DFT results

YSc2Hf3N6 [C2/m], (010) surface, 4.8 Å film | DFT-r2SCAN | D(E) averaged from about 0.2 eV below to about 0.2 eV above E_F 0.496 states/eV per atom
zinc-blende InAs, Sr incorporated on the In sublattice (SrIn), substitution level 1/16 | DFT-r2SCAN | a 6.161 angstrom | average distance from the dopant site to its 4 nearest neighbors 2.945 angstrom | lattice volume change on a per-atom basis 2.554 %
TlHgAsS₃ [No. 64] | DFT-HSE06 | calculated largest gap near E_F 2.425 eV | calculated highest occupied to lowest unoccupied eigenvalue gap 2.425 eV
LuBiO₄ [No. 15], N incorporated on the O sublattice (NO) (3-fold site), substitution level 1/16 | DFT-r2SCAN | total magnetic moment per cell 1 μ_B | maximum site-projected spin moment 0.757 μ_B
TiNi₅ [No. 216] | OFR2 | D(E) averaged from about 0.4 eV below to about 0.4 eV above E_F 1.270 states/eV per atom
(100)-oriented SrCa₂Zn₂ surface [No. 65], thickness t = 6.6 Å | rev-vdW-DF2 | WF 2.8 eV
Sc₅GeSe₅ [No. 12] | PET-OMat-S (machine-learned potential) (remark: without LO-TO splitting) | highest Γ-point phonon frequency 250 1/cm
LiAgGa₂S₄ [No. 121], Ge incorporated on the Ga sublattice (GeGa), substitution level 1/8 | DFT-HSE06 | calculated largest gap near E_F 1.187 eV | calculated highest occupied to lowest unoccupied eigenvalue gap 0.000 eV
In₃Al₄As₄Sb₃ [No. 8], Mg incorporated on the Al sublattice (MgAl) (site 4 of 4), substitution level 1/12 | DFT-PBEsol | calculated highest occupied to lowest unoccupied eigenvalue gap 0.000 eV
ZrTiMo2C4 [C2/m] | DFT (LDA) (remark: doubtful: it includes the strain energy of another functional's geometry) | formation energy per atom -0.5 eV/atom
VNi₃ [No. 59] | MEAM (force field) | bulk modulus B 206 GPa
Sc4CuC2Sb [P-6m2], neutral Sb-on-Cu antisite, 32-atom cell, from the pure elements | MACE-MPA-0 (machine-learned potential) | ΔE_f -2.2 eV
W₃MoRu₁₂ [No. 25], neutral W-site vacancy (VW) (site 3 of 3), 32-atom supercell | DFT-r2SCAN | average nearest-neighbor outward relaxation at the defect site -0.034 angstrom | largest displacement of a host atom 0.077 angstrom
(100)-oriented Ag₂GaBS₄ surface [No. 82], thickness t = 5.5 Å | HISS | ionization energy 6.2 eV
(10-10)-oriented WRh₃ surface [No. 194], thickness t = 4.7 Å | DFT-r2SCAN | WF 5.0 eV
CsNaZnS₂, (001)-oriented film, roughly 8 angstroms thick, using the ordered phase's crystallographic axes, outermost sulfur atoms replaced by tellurium | HSEsol | calculated min. direct gap 2.697 eV